Computed values

orthorhombic Rb<sub>3</sub>MoN<sub>3</sub> (rubidium molybdenum nitride) (space group Cmcm)
functional: r2SCAN
net magnetic moment: 0.00 μB per atom

monoclinic KAsP<sub>2</sub>S<sub>6</sub> (space group P2<sub>1</sub>)
functional: r²SCAN+rVV10
net magnetic moment: 0.00 μB per atom

rhombohedral CuZn<sub>4</sub>PS<sub>3</sub> (space group R3m)
functional: r2SCAN
net magnetic moment: 0.00 μB per atom

cubic LiSnSb (lithium tin antimonide) (space group F-43m)
functional: PBE
net magnetic moment: 0.00 μB per atom

orthorhombic RbSrSb (rubidium strontium antimonide) (space group Pnma)
functional: HSE06+D3
net magnetic moment: 0.00 μB per atom

AgI (space group F-43m)
functional: r2SCAN
net magnetic moment: 0.00 μB per atom

ScAgHg2 (space group Fm-3m)
functional: PBEsol
net magnetic moment: 0.00 μB per atom

Pd3CuAl6 (space group P-3m1)
functional: r2SCAN
net magnetic moment: 0.00 μB per atom

trigonal Cs<sub>2</sub>Bi<sub>2</sub>Al<sub>2</sub>O<sub>7</sub> (cesium bismuth aluminum oxide) (space group P-3m1)
functional: HSE06
net magnetic moment: 0.00 μB per atom

nepheline (NaAlSiO<sub>4</sub>)
functional: r²SCAN+rVV10
net magnetic moment: 0.00 μB per atom

tetragonal Li-Pd-Pb compound Li<sub>3</sub>Pd<sub>4</sub>Pb (space group P4/mmm)
functional: PBEsol
net magnetic moment: 0.00 μB per atom

trigonal Ge<sub>2</sub>(OH)<sub>3</sub>F (space group P31m)
functional: r2SCAN
net magnetic moment: 0.00 μB per atom

LiSc2RuC4 (space group Immm)
functional: r2SCAN
net magnetic moment: 0.00 μB per atom

tetragonal BaPd<sub>2</sub>P<sub>4</sub> (barium palladium phosphide) (space group I4/mmm)
functional: r²SCAN+rVV10
net magnetic moment: 0.00 μB per atom

NaZnBN2 (space group I-4m2)
functional: HSE06
net magnetic moment: 0.00 μB per atom

orthorhombic YBCl (space group Cmcm)
functional: r²SCAN+rVV10
net magnetic moment: 0.00 μB per atom

rhombohedral LaCd<sub>2</sub>SbO<sub>6</sub> (space group R3)
functional: HSE06
net magnetic moment: 0.00 μB per atom

tetragonal NaW<sub>2</sub>O<sub>6</sub> (sodium tungsten oxide) (space group P4/m)
functional: r2SCAN
net magnetic moment: 0.00 μB per atom

monoclinic Li<sub>4</sub>BN<sub>2</sub>(N<sub>3</sub>) (space group C2/m)
functional: r2SCAN
net magnetic moment: 0.00 μB per atom

LiSn (space group Pm-3m)
functional: r2SCAN
net magnetic moment: 0.00 μB per atom

rhombohedral BiBr<sub>3</sub> (bismuth tribromide) (space group R-3)
functional: HSE06+D3
net magnetic moment: 0.00 μB per atom

Y2GaS2 (space group P4/nmm)
functional: r²SCAN+rVV10
net magnetic moment: 0.00 μB per atom

rhombohedral SiO<sub>2</sub> (silicon dioxide) (space group R-3)
functional: r2SCAN
net magnetic moment: 0.00 μB per atom

orthorhombic CsNaPdSb<sub>2</sub> (cesium sodium palladium antimonide) (space group Cmcm)
functional: r²SCAN+rVV10
net magnetic moment: 0.00 μB per atom